Calculated properties

With r²SCAN+U shifted to the HSE06 gap, we obtain for CrAgCaF6 in P-31c a refractive index at 589 nm (across c) of 1.56 and a refractive index at 589 nm (along c) of 1.53. With r²SCAN+rVV10, we obtain for K2HgTiS4 in I-4 an electrons per atom (filled shells, K 3p) of 6.0, a band centre from the valence band top (filled shells, K 3p) of -13.10 eV, an electrons per atom (filled shells, Hg 5d) of 9.9, a band centre from the valence band top (filled shells, Hg 5d) of -6.26 eV, an electrons per atom (filled shells, Ti 3d) of 2.6 and a band centre from the valence band top (filled shells, Ti 3d) of -2.00 eV. Calculations on K4NaPa3S8 in R-3m with r²SCAN+rVV10 yield an energy of formation of -1.76 eV/atom. With r²SCAN+U, we obtain for RhNiSr2O6 in P2_1/c an electrons per atom (filled shells, Ni 3d) of 8.1, a band centre from the valence band top (filled shells, Ni 3d) of -2.85 eV, an electrons per atom (filled shells, Rh 4d) of 6.5, a band centre from the valence band top (filled shells, Rh 4d) of -4.77 eV, an electrons per atom (filled shells, O 2p) of 5.0 and a band centre from the valence band top (filled shells, O 2p) of -2.24 eV. Calculations on RhLa in Pnma with r2SCAN yield a states at the Fermi level per eV per atom of its element (La 5d) of 0.29, a states at the Fermi level per eV per atom of its element (La 4f) of 0.034 and a states at the Fermi level per eV per atom of its element (Rh 4d) of 0.16. With r²SCAN+rVV10, we obtain for CH8CuN2O5P2 in C2/c a quadrupole coupling size (Cu) of 97.8 MHz, a highest NQR line (Cu) of 49.0 MHz, a field gradient Vzz (C) of 2.97 ×10²¹ V/m², a field gradient's asymmetry (C) of 0.02, a field gradient Vzz (P) of -1.88 ×10²¹ V/m² and a field gradient's asymmetry (P) of 0.56. With r2SCAN, we obtain for PuB4 in P4/mbm a sunlight absorbed by an opaque piece of 50 %, a daylight through a 10 nm film of 29 %, a width of hyperbolic range of 0.00 eV and a mean interband ε2 from 800 to 2500 nm of 26. With r2SCAN, we obtain for Sc5TiRu6 in Cmmm a unscreened plasma energy of free electrons of 6.69 eV, a least unscreened plasma energy over polarisations of 6.59 eV, a lowest plasmon of 11.13 eV, a sunlight absorbed by an opaque piece of 41 %, a daylight through a 10 nm film of 27 % and a width of hyperbolic range of 0.00 eV. Calculations on NbTiGe2Sb2 in P4mm with r2SCAN yield a field gradient Vzz (Ti) of -2.30 ×10²¹ V/m², a field gradient's asymmetry (Ti) of 0.00, a quadrupole coupling size (Ti) of 13.7 MHz, a highest NQR line (Ti) of 2.94 MHz, a field gradient Vzz (Nb) of -5.30 ×10²¹ V/m² and a field gradient's asymmetry (Nb) of 0.00. Calculations on Rb2SbB3O8 in P21/c with r2SCAN yield a mean Bader charge (Rb) of 0.89 e, a mean Bader charge (Sb) of 3.16 e, a mean Bader charge (B) of 2.43 e and a mean Bader charge (O) of -1.53 e. Calculations on Co2ZrY in Amm2 with r2SCAN yield a volume of 18.7 Å³/atom. With r2SCAN, we obtain for In3RhY3Ge2 in P-62m an interband ε2 (0.5 eV) of 18, an interband ε2 (0.75 eV) of 6.3, an interband ε2 (1 eV) of 10, an interband ε2 (1.25 eV) of 19, an interband ε2 (1.5 eV) of 22 and an interband ε2 (2 eV) of 21. Calculations on CaMg2Ti2O7 in Cmc21 with HSE06 yield a calculated least direct gap of 4.23 eV and a calculated band gap with spin-orbit coupling of 4.20 eV. With r2SCAN, we obtain for ZnRuTa in Cmcm a mean interband ε2 from 800 to 2500 nm of 22. Calculations on Au3PtPd2 in P-1 with r2SCAN yield an electrons per atom (filled shells, Pd 4d) of 9.4, a band centre from the Fermi level (filled shells, Pd 4d) of -2.13 eV, an electrons per atom (filled shells, Pt 5d) of 9.1, a band centre from the Fermi level (filled shells, Pt 5d) of -2.61 eV, an electrons per atom (filled shells, Au 5d) of 9.7 and a band centre from the Fermi level (filled shells, Au 5d) of -4.01 eV. Calculations on InMnLa2Se5 in Cmc2_1 with r²SCAN+rVV10 yield a band centre from the Fermi level (filled shells, In 5s) of -5.18 eV, an electrons per atom (filled shells, In 5p) of 1.6, an electrons per atom (filled shells, Se 4p) of 4.6 and a band centre from the Fermi level (filled shells, Se 4p) of -3.19 eV. Calculations on RhLa2Sr in P6_3/mmc with r2SCAN yield a plasma frequency of 2.35 eV, a rms Fermi velocity of 3.37 ×10⁵ m/s, a resistivity times mean free path of 31.5 ×10⁻¹⁶ Ω m², a lowest plasma frequency of 2.22 eV, a highest plasma frequency of 2.41 eV and a resistivity times mean free path along best axis of 30.6 ×10⁻¹⁶ Ω m². With r2SCAN, we obtain for ordered Mg0.5Zn0.5O in Pna2_1 a bulk modulus of 137 GPa. Calculations on AgTlRbF6 in C2 with r²SCAN shifted to the HSE06 gap yield a refractive index at 589 nm (at 36° from c) of 1.45, a refractive index at 589 nm (at 39° from a) of 1.56 and a refractive index at 589 nm (along b) of 1.59. With r²SCAN shifted to the HSE06 gap, we obtain for TaAlCa2O6 in P4mm an onset of direct absorption at 1 per μm of 4.80 eV, a calculated onset above band gap of 0.48 eV, an onset of direct absorption at 10 per μm of 5.33 eV, a direct absorption at 589 nm of 0.00 per μm and an efficiency of an ideal solar cell 0.5 μm thick by direct absorption of 0.0 %. With r2SCAN, we obtain for Ir8YLa3 in R3m a mean Bader charge (La) of 1.47 e, a mean Bader charge (Y) of 1.76 e and a mean Bader charge (Ir) of -0.77 e. Calculations on C15H12Cl2N2O3 in Cc with r²SCAN+rVV10 yield an electrons per atom (filled shells, C 2p) of 2.6, a band centre from the valence band top (filled shells, C 2p) of -5.12 eV, an electrons per atom (filled shells, H 1s) of 0.6, a band centre from the valence band top (filled shells, H 1s) of -6.07 eV, an electrons per atom (filled shells, O 2p) of 4.5 and a band centre from the valence band top (filled shells, O 2p) of -4.27 eV. With r2SCAN, we obtain for LaCaS2 in P4/mmm (remark: metallic, and in good metals electrons carry most of the heat) an electronic thermal conductivity by Wiedemann Franz at 300 K of 48 W/(m K), a bulk over shear modulus of 1.67, a longitudinal sound speed of 5.65 km/s, a transverse sound speed of 3.26 km/s, a mean sound speed of 3.62 km/s, a Debye temperature of 371 K and a minimum lattice thermal conductivity of 0.80 W/(m K). Calculations on V2PdSe6 in C2/m with r²SCAN+rVV10 yield a nearest neighbours (Pd–Se) of 2.44 Å and a nearest neighbours (V–Se) of 2.49 Å.